Calculated properties

alpha-BiB₃O₆
functional: r2SCAN
remark: signs depend on the cell's orientation
piezoelectric strain coefficient (d14): -15.6 pC/N
piezoelectric strain coefficient (d16): -11.6 pC/N
piezoelectric strain coefficient (d21): 13.3 pC/N
piezoelectric strain coefficient (d22): -39.3 pC/N
piezoelectric strain coefficient (d23): 0.2 pC/N
piezoelectric strain coefficient (d25): 16.9 pC/N

half-Heusler VCoSn
functional: r2SCAN
remark: signs depend on the cell's orientation
piezoelectric strain coefficient (d14): -56.5 pC/N

GeO (space group P212121)
functional: r2SCAN
remark: signs depend on the cell's orientation
piezoelectric strain coefficient (d14): -5.0 pC/N
piezoelectric strain coefficient (d25): -58.4 pC/N
piezoelectric strain coefficient (d36): -3.7 pC/N

Mn₂GaCrO₆ (space group #1)
functional: r2SCAN+U and HSE06
remark: signs depend on the cell's orientation
piezoelectric strain coefficient (d31): -2.4 pC/N
piezoelectric strain coefficient (d32): 0.9 pC/N
piezoelectric strain coefficient (d33): -1.3 pC/N
piezoelectric strain coefficient (d34): 6.6 pC/N
piezoelectric strain coefficient (d35): -1.3 pC/N
piezoelectric strain coefficient (d36): 2.8 pC/N

Cd₂ZnTe₃ (space group #9)
functional: r2SCAN+rVV10 and r2SCAN
remark: signs depend on the cell's orientation
piezoelectric strain coefficient (d31): -0.8 pC/N
piezoelectric strain coefficient (d32): -0.5 pC/N
piezoelectric strain coefficient (d33): 1.4 pC/N
piezoelectric strain coefficient (d35): 0.1 pC/N

GaAlCrF6 (space group C2)
functional: r2SCAN+U and HSE06
remark: signs depend on the cell's orientation
piezoelectric strain coefficient (d14): 10.8 pC/N
piezoelectric strain coefficient (d16): 8.9 pC/N
piezoelectric strain coefficient (d21): 5.9 pC/N
piezoelectric strain coefficient (d22): 0.0 pC/N
piezoelectric strain coefficient (d23): 4.5 pC/N
piezoelectric strain coefficient (d25): 10.1 pC/N

In₄Sn₃O₁₂ (space group #1)
functional: r2SCAN
remark: signs depend on the cell's orientation
piezoelectric strain coefficient (d21): 0.4 pC/N
piezoelectric strain coefficient (d22): -0.4 pC/N
piezoelectric strain coefficient (d23): 0.3 pC/N
piezoelectric strain coefficient (d24): 1.0 pC/N
piezoelectric strain coefficient (d25): 0.0 pC/N
piezoelectric strain coefficient (d26): 0.6 pC/N

MgZnCo4S8 (space group F-43m)
functional: r2SCAN
remark: signs depend on the cell's orientation
piezoelectric strain coefficient (d14): -2.6 pC/N

Mg₂SeS (space group #115)
functional: r2SCAN
remark: signs depend on the cell's orientation
piezoelectric strain coefficient (d15): 9.1 pC/N
piezoelectric strain coefficient (d31): 4.5 pC/N

W₂Se₃S (space group #187)
functional: r2SCAN+rVV10 and r2SCAN
remark: signs depend on the cell's orientation
piezoelectric strain coefficient (d22): 0.0 pC/N

Mg₂B₂₄C (space group #118)
functional: r2SCAN
remark: signs depend on the cell's orientation
piezoelectric strain coefficient (d15): -3.2 pC/N
piezoelectric strain coefficient (d31): -1.1 pC/N

SrCaP2 (space group P-62m)
functional: r2SCAN+rVV10 and r2SCAN
remark: signs depend on the cell's orientation
piezoelectric strain coefficient (d11): -1.7 pC/N

GeVMoO₆ (space group #7)
functional: r2SCAN+U and HSE06
remark: signs depend on the cell's orientation
piezoelectric strain coefficient (d11): -2.0 pC/N
piezoelectric strain coefficient (d12): -1.7 pC/N
piezoelectric strain coefficient (d13): 1.1 pC/N
piezoelectric strain coefficient (d15): 2.0 pC/N
piezoelectric strain coefficient (d24): 2.6 pC/N
piezoelectric strain coefficient (d26): -5.6 pC/N

half-Heusler HfPtSn
functional: r2SCAN
remark: signs depend on the cell's orientation
piezoelectric strain coefficient (d14): 0.0 pC/N

cubic Mn₃B₇O₁₃I boracite
functional: r2SCAN+U and HSE06
remark: signs depend on the cell's orientation
piezoelectric strain coefficient (d14): 9.7 pC/N

K₆MnS₄ (space group #186)
functional: r2SCAN+rVV10 and HSE06
remark: signs depend on the cell's orientation
piezoelectric strain coefficient (d15): 3.5 pC/N
piezoelectric strain coefficient (d31): 7.0 pC/N
piezoelectric strain coefficient (d33): -18.1 pC/N